Calculated properties

stack of orthorhombic Hf0.5Zr0.5O2 between TiN(111) electrodes, int. 1 by DFT-PBEsol (remark: one small model of the interface; the same calculation in HSE06 failed its lab check) → electron barrier from the Fermi level to the oxide's CBM 0.39 eV
tBuSH adsorbed on α-cristobalite SiO2(101) with 4.9 single silanols per nm², molecular adsorbate, areal density 0.61 nm⁻² by r2SCAN+rVV10 → shortest hydrogen bond (O-H···S, from the surface's H to the acceptor) 2.18 Å, largest change in S-C bond length on adsorption 0.011 Å
WOCl4* + Si(CH3)3* → WOCl3* + SiCl(CH3)3* on W(110) by optB88-vdW//rev-vdW-DF2 (remark: this method puts whole depositions too far uphill) → reaction energy (each species adsorbed separately) 0.07 eV
amorphous Si3N4 with 4.3 NH2 and 4.3 NH per nm², tris(cyclopentadienyl)lanthanum adsorbed, 1.16 nm² cell by rev-vdW-DF2//r2SCAN+rVV10 (remark: not checked against measurements; one patch of a glass that a learned potential made; the slab has a lower form) → molecular adsorption energy (negative if bound) -1.41 eV
diamond cubic Si in Fd-3m, Ti on Si's site, in its lowest form at each charge by DD-r2SCAN → relaxation volume (charge -1, Fermi level at the valence band top) 9.6 Å³, relaxation volume (charge -1, Fermi level at the conduction band bottom) 12.4 Å³, slope of the formation energy with tensile biaxial strain in the (001) plane (charge -1, Fermi level at the valence band top, minimum over orientations) -93 meV/%, slope of the formation energy with tensile biaxial strain in the (001) plane (charge -1, Fermi level at the valence band top, maximum over orientations) -66 meV/%, slope of the formation energy with tensile strain under uniaxial stress along [110] (charge -1, Fermi level at the valence band top, minimum over orientations) -44 meV/%, slope of the formation energy with tensile strain under uniaxial stress along [110] (charge -1, Fermi level at the valence band top, maximum over orientations) -31 meV/%
yttrium- and titanium-doped Pca2_1 HfO2 with the two dopants on 12.5% and 6.25% of the cation sites respectively and 3.12% of the O sites vacant for charge compensation, fully relaxed (zero stress), one Hf26Y4Ti2O62 SQS realization, single ferroelectric domain, Voigt axes 1 ∥ long lattice vector and 3 ∥ P counted from fluorite by r2SCAN+rVV10 (remark: not checked against measurements; the polar phase is strongly distorted) → elastic constant C11 369 GPa, elastic constant C22 401 GPa, elastic constant C33 403 GPa, elastic constant C23 133 GPa, elastic constant C13 114 GPa, elastic constant C12 148 GPa
N_O defect in a-In-Ga-Zn-O with a cation ratio of In:Ga:Zn = 3:2:1, total charge 0, r(N–Ga) = 1.90 Å, r(N–In) = 2.11 Å and 2.13 Å by DFT-r2SCAN (remark: a learned potential made the glass) → Bader charge of that N -1.17 e
orthorhombic germanium selenide, Cr_Ge center by DFT-HSE06 (remark: this charge state isn't settled) → distance from the Cr atom to its nearest neighbour, Se (charge +1) 2.50 Å, displacement of the Cr atom from the lattice site (charge +1) 0.79 Å, distance from the Cr atom to its nearest neighbour, Se (charge 0) 2.55 Å, displacement of the Cr atom from the lattice site (charge 0) 0.73 Å, distance from the Cr atom to its nearest neighbour, Se (charge -2) 2.58 Å, displacement of the Cr atom from the lattice site (charge -2) 0.94 Å
Br-covered Ru(0001) (1.0 Br atoms per nm² on the terrace), etch step *Ru + *Br → RuBr(g) (the Ru is an adatom, and takes Br from the terrace), periodic surface cell, 1.01 nm² in area by RPBE//r2SCAN+rVV10 (remark: not checked against measurements; the open-shell product is less sure) → overall barrier (largest rise from any state to a later one, desorption included) 4.54 eV
HfSiO4 in I41/amd, Mn on Hf's site, in its lowest form at each charge by DFT-r2SCAN (remark: the supercell may bias an open shell's anisotropy; not checked against measurements) → lowest principal value of the elastic dipole (positive if it expands the crystal) (charge 0) -12.2 eV, middle principal value of the elastic dipole (positive if it expands the crystal) (charge 0) -10.8 eV, highest principal value of the elastic dipole (positive if it expands the crystal) (charge 0) 0.4 eV
a-SiC:H with 42 at.% H (modeled as Si40C44H60), reaction Si-H + H2O → Si-OH + H2 of one molecule with one Si-H bond, local environment of one 1.49 Å bond selected for low product-state energy: target Si linked to 1 H and 3 C, outgoing H to 1 Si by r2SCAN on r2SCAN+rVV10 geometries (remark: barely checked against measurements; the glass is a bond-switching model; probably about 0.2 eV too low, to judge by coupled cluster on molecules) → transition-state energy (relative to the free gas and the empty glass) 1.71 eV, activation barrier (from the molecule's lowest state beside the bond) 1.94 eV
dititanium nitride in P42/mnm, tetragonal, Co_Ti center by DFT-r2SCAN (remark: not checked against measurements) → solution energy (against bulk Co and bulk Ti) 2.61 eV
the reaction TiI4(g) + 2 Si2H6(g) → TiSi2(s) + 2 SiI2(g) + 6 H2(g) by r2SCAN+rVV10//rev-vdW-DF2 (remark: this method missed its lab check, putting depositions too far uphill) → electronic reaction energy 2.85 eV, reaction free energy with each gas at 1 bar (200 °C) -0.15 eV, reaction free energy with each gas at 1 bar (300 °C) -0.71 eV, reaction free energy with each gas at 1 bar (400 °C) -1.27 eV
the second intermediate in the aqueous cleavage of the Ge-Cl bond of Ge(OH)3-Cl by acid hydrolysis with H3O⁺, 3 further explicit waters, etchant at 1 mol/L, associative path; at this point: adduct by ωB97M-V/SMD//B3LYP-D4 → Ge-Cl Wiberg bond order (bond to the leaving group) 0.52, intrinsic atomic orbital charge on the central Ge 1.64 e, intrinsic atomic orbital charge on the leaving Cl -0.56 e
gas-phase reaction TaF4(NEtMe) → TaF4 + NEtMe by a collision-limit estimate on ωB97M-V//PBE0-D3(BJ) (remark: not checked against measurements) → log10 of an upper bound on the high-pressure rate constant in s⁻¹ (200 °C) -19.2, log10 of an upper bound on the high-pressure rate constant in s⁻¹ (300 °C) -12.4, log10 of an upper bound on the high-pressure rate constant in s⁻¹ (400 °C) -7.7
gaseous SiH2(OSiMe3), name: dihydrido(trimethylsiloxo)silicon by ωB97X-D3(BJ) → Hirshfeld charge on the central Si atom 0.29 e, Hirshfeld charge on each lone H on the central Si -0.07 e, Hirshfeld charge on the trimethylsiloxo ligand -0.13 e, Hirshfeld spin population on the central Si atom 0.77, Hirshfeld spin population on each lone H on the central Si 0.06, Hirshfeld spin population on the trimethylsiloxo ligand 0.11